Ti<sub>2</sub>TaFe [P4/mmm, no. 123], neutral antisite titanium on the tantalum sublattice, 32-atom cell / r2SCAN / mean outward displacement of first-shell atoms from the defect site -0.013 Å / maximum change in position of a host atom 0.017 Å
Cu<sub>3</sub>Zn [I4/mmm, no. 139], gold at the copper position (site 2 of 2), 1 in 24 / SCAN+rVV10 (remark: doubtful: it includes the strain energy of another functional's geometry) / substitutional energy -0.3 eV
Ti<sub>2</sub>Rh<sub>3</sub>Cu, thin (10-10)-oriented layer, about 7 Å thick ({211} on the underlying cubic axes), with Mn for the outermost Cu / HSE06 / magnetization M 0.3 μB per atom
Ag2AlGaCl2Br6 [P1] / PET-OMat-S (machine-learned potential) / G<sub>H</sub> 2.84 GPa / Young's modulus E in the Hill approximation 7.08 GPa / highest phonon frequency at q = 0 for the cell used in the calculation 451.9 1/cm / mixing energy relative to AgGaClBr<sub>3</sub> and AgAlClBr<sub>3</sub> in the P1 structure 0.076 meV/atom / ν<sub>H</sub> 0.248 / polycrystalline longitudinal sound velocity 1.593 km/s